Computed values

Calculations on a Zn atom (bonded to 5 O; 3.84 Å from the defect) at an O vacancy (charge +2; the missing O was bonded to 3 In and 1 Ga; nearest metals Ga at 2.1 Å, In at 2.3 Å, In at 2.4 Å, In at 2.5 Å and Zn at 3.1 Å) in amorphous InGaZnO4 with LAK on r²SCAN geometries (remark: such values missed their lab check; a learned potential made the glass; includes a lasting rearrangement of the glass) yield a quadrupole coupling C_Q of ⁶⁷Zn of 25.6 MHz.
With LAK on r²SCAN geometries, we obtain for a Zn atom (bonded to 4 O; 3.75 Å from the defect) at an O vacancy (charge +2; the missing O was bonded to 1 In and 3 Zn; nearest metals In at 1.6 Å, Zn at 2.5 Å, Zn at 2.5 Å, Zn at 2.7 Å and Ga at 3.0 Å) in amorphous 1:1:4 indium-gallium-zinc oxide (remark: such values missed their lab check; a learned potential made the glass) a quadrupole coupling C_Q of ⁶⁷Zn of 15.0 MHz.
With HSE06 on r²SCAN geometries, we obtain for a Zn atom (bonded to 5 O at 1.94 to 2.08 Å) in amorphous 2:2:1 indium-gallium-zinc oxide (sample 7, generated by quenching, no defect introduced) (remark: such values missed their lab check; a learned potential made the glass) a quadrupole coupling C_Q of ⁶⁷Zn of 20.0 MHz.
Calculations on a Zn atom (bonded to 4 O; 2.89 Å from the defect) at interstitial H (charge -1; as a hydroxyl; nearest metals Zn at 2.3 Å, Zn at 2.4 Å, Ga at 2.4 Å, Zn at 2.7 Å and Zn at 2.9 Å) in amorphous 1:3:6 indium-gallium-zinc oxide with HSE06 on r²SCAN geometries (remark: such values missed their lab check; a learned potential made the glass; metals trap two of the electrons, and in HSE06 such forms are almost never as stable as charge +1) yield a quadrupole coupling C_Q of ⁶⁷Zn of 17.7 MHz.
With LAK on r²SCAN geometries, we obtain for a Zn atom (neighbours O at 1.86, 1.92 and 1.95 Å; nearest metal Zn at 2.73 Å; 2.51 Å from the defect) at an O vacancy (charge +2; the missing O was bonded to 4 Zn; nearest metals Zn at 2.1 Å, Zn at 2.4 Å, Zn at 2.5 Å, Zn at 2.9 Å and Ga at 3.0 Å) in amorphous Ga-Zn oxide (Ga:Zn = 1:2) (remark: such values missed their lab check; a learned potential made the glass; includes a lasting rearrangement of the glass) a quadrupole coupling C_Q of ⁶⁷Zn of 48.3 MHz and a field-gradient asymmetry η of 0.43.
With LAK on r²SCAN geometries, we obtain for a Zn atom (bonded to 4 O; 3.50 Å from the defect) at an O vacancy holding two H (charge 0; as two H on metals; the missing O was bonded to 2 In and 1 Zn; nearest metals Zn at 1.9 Å, In at 2.0 Å, In at 2.1 Å, In at 3.1 Å and In at 3.4 Å) in amorphous In-Zn-O with In:Zn = 1:1 (remark: such values missed their lab check; a learned potential made the glass; includes a lasting rearrangement of the glass) a quadrupole coupling C_Q of ⁶⁷Zn of -26.9 MHz.
With HSE06 on r²SCAN geometries, we obtain for a Zn atom (bonded to 4 O; 3.75 Å from the defect) at an O vacancy (charge 0; the missing O was bonded to 1 Ga and 2 Zn; nearest metals Ga at 1.5 Å, Zn at 1.6 Å, Zn at 1.7 Å, Zn at 3.2 Å and Ga at 3.3 Å) in amorphous 1:1:2 indium-gallium-zinc oxide (remark: such values missed their lab check; a learned potential made the glass) a quadrupole coupling C_Q of ⁶⁷Zn of 26.9 MHz.
Calculations on a Zn atom (bonded to 5 O; 2.64 Å from the defect) at interstitial H (charge +1; as a hydroxyl; nearest metals Zn at 2.3 Å, In at 2.6 Å, In at 2.6 Å, Zn at 2.6 Å and In at 3.0 Å) in amorphous 4:2:3 indium-gallium-zinc oxide with LAK on r²SCAN geometries (remark: such values missed their lab check; a learned potential made the glass; the structure isn't a minimum in HSE06; includes a lasting rearrangement of the glass) yield a quadrupole coupling C_Q of ⁶⁷Zn of 24.8 MHz.
With HSE06 on r²SCAN geometries, we obtain for a Zn atom (bonded to 3 O and 1 H; to 4 O without the defect; 1.66 Å from the defect) at interstitial H (charge -1; as H on metal; nearest metals Zn at 1.6 Å, Zn at 1.7 Å, Zn at 2.7 Å, Zn at 2.7 Å and Zn at 2.8 Å) in amorphous In-Zn-O with In:Zn = 1:5 (remark: such values missed their lab check; a learned potential made the glass; usually not the lowest form at this charge) a quadrupole coupling C_Q of ⁶⁷Zn of 20.6 MHz.
With LAK on r²SCAN geometries, we obtain for a Zn atom (bonded to 4 O; 2.71 Å from the defect) at an O vacancy (charge +2; the missing O was bonded to 1 Ga and 3 Zn; nearest metals Ga at 2.1 Å, Zn at 2.2 Å, Zn at 2.3 Å, Zn at 2.7 Å and Zn at 3.2 Å) in amorphous 2:1:2 indium-gallium-zinc oxide (remark: such values missed their lab check; a learned potential made the glass; includes a lasting rearrangement of the glass) a quadrupole coupling C_Q of ⁶⁷Zn of -31.0 MHz.
Calculations on a Zn atom (bonded to 5 O; 3.66 Å from the defect) at an O vacancy (charge 0; the missing O was bonded to 3 Ga; nearest metals Ga at 1.4 Å, Ga at 1.6 Å, Ga at 3.3 Å, Zn at 3.3 Å and Zn at 3.3 Å) in amorphous 1:3:2 indium-gallium-zinc oxide with LAK on r²SCAN geometries (remark: such values missed their lab check; a learned potential made the glass) yield a quadrupole coupling C_Q of ⁶⁷Zn of 14.9 MHz.
With LAK on r²SCAN geometries, we obtain for a Zn atom (bonded to 4 O; to 5 O without the defect; 3.59 Å from the defect) at an O vacancy holding one H (charge +1; as H on metal; the missing O was bonded to 1 Ga and 3 Zn; nearest metals Zn at 1.7 Å, Zn at 1.8 Å, Zn at 2.6 Å, Ga at 3.2 Å and Ga at 3.2 Å) in amorphous Ga-Zn-O with Ga:Zn = 1:1 (remark: such values missed their lab check; a learned potential made the glass; includes a lasting rearrangement of the glass) a quadrupole coupling C_Q of ⁶⁷Zn of 20.6 MHz.
Calculations on a Zn atom (bonded to 4 O; 3.38 Å from the defect) at an O vacancy (charge +2; the missing O was bonded to 1 Ga and 2 Zn; nearest metals Zn at 2.0 Å, Ga at 2.0 Å, Zn at 2.5 Å, Zn at 3.2 Å and Ga at 3.2 Å) in amorphous Ga-Zn oxide (Ga:Zn = 1:5) with LAK on r²SCAN geometries (remark: such values missed their lab check; a learned potential made the glass; the sign means little, as η is near 1) yield a quadrupole coupling C_Q of ⁶⁷Zn of -39.2 MHz.
With LAK on r²SCAN geometries, we obtain for a Zn atom (bonded to 5 O at 1.93 to 2.41 Å) in amorphous 5:1:6 indium-gallium-zinc oxide (sample 4, generated by quenching, no defect introduced) (remark: such values missed their lab check; a learned potential made the glass) a quadrupole coupling C_Q of ⁶⁷Zn of -18.4 MHz.
Calculations on a Zn atom (bonded to 4 O at 1.90 to 2.08 Å) (the higher in coupling of 2 such) in amorphous 2:1:3 indium-gallium-zinc oxide (sample 1, generated by quenching, no defect introduced) with LAK on r²SCAN geometries (remark: such values missed their lab check; a learned potential made the glass) yield a quadrupole coupling C_Q of ⁶⁷Zn of 21.7 MHz.
With HSE06 on r²SCAN geometries, we obtain for a Zn atom (bonded to 4 O; 3.87 Å from the defect) at interstitial H (charge -1; as a hydroxyl; nearest metals Zn at 2.6 Å, In at 2.7 Å, In at 2.8 Å, Zn at 2.9 Å and Zn at 2.9 Å) in amorphous In-Zn-O with In:Zn = 1:3 (remark: such values missed their lab check; a learned potential made the glass; it may ionize in a larger cell; metals trap two of the electrons, and in HSE06 such forms are almost never as stable as charge +1) a quadrupole coupling C_Q of ⁶⁷Zn of -26.7 MHz.